Calculated properties

Crystal & Space group & Method & Remark & ΔE_f [eV per atom] \\
\hline
MgHgZnS3 & Pmm2 & GGA-PBEsol & - & -0.80 \\
YSeF & P63mc & SCAN+rVV10 & - & -3.11 \\
LaYRu4 & F-43m & GGA-PBEsol & - & -0.12 \\
MgTi2W & P4/mmm & optB88-vdW & - & 0.02 \\
Pb2Zn2S3Se & R3m & HSE & - & -0.60 \\
TaCuAl & P4/nmm & r2SCAN+SOC & - & -0.06 \\
As2Al2N3P & Pmm2 & GGA-PBEsol & - & -0.07 \\
Ti3Mo3IrCu & R3 & GGA-PBEsol & - & -0.28 \\
SrPtZn2 & R3m & HSE & doubtful: it includes the strain energy of another functional's geometry & -0.60 \\
Sc2Ga & I4/mmm & SCAN & - & -0.48 \\
GaAl6P6As & R3m & LDA & doubtful: it includes the strain energy of another functional's geometry & -0.55 \\
Hf2NbTiN2 & Amm2 & PET-MAD-S 1.6 (machine-learned potential) & - & -1.33 \\
TiZrPbSe6 & R3 & PET-OMat-S (machine-learned potential) & doubtful: it includes the strain energy of another functional's geometry & -0.79 \\
Ag2HgSiSe3Te & Cm & r2SCAN+SOC & doubtful: it includes the strain energy of another functional's geometry & -0.27 \\
Rh2Ni3 & I4/mmm & HSE & doubtful: the cell isn't fully relaxed & -0.08 \\
WIr4Al3 & P4/mmm & r²SCAN & - & -0.83 \\